First-principles data

clean Mo(110) vs. SiOCH modelled as methylated a-SiO2 with 2.8 Si-CH3/nm² and 1.4 OH/nm², initial uptake of bis(ethylcyclopentadienyl)ruthenium after the inhibitor acetylacetone (enol) (100 Pa; a layer with a one-molecule gap in each cell wherever it stays), precursor partial pressure 10 Pa
functional: transition-state theory on rev-vdW-DF2//r²SCAN+rVV10 (no better than guessing on published processes)
remark: this method missed its lab check on sticking probabilities; first steps on ideal surfaces, not a film's selectivity; one patch of a glass that a learned potential made; the slab may have a lower form; this approach missed its lab check on selectivity; uptake on Mo(110) may be too high; uptake on SiOCH may be too high
log10 of the relative uptake rate on Mo(110) versus SiOCH at 250 °C: 5.1
log10 of the relative uptake rate on Mo(110) versus SiOCH at 350 °C: 3.5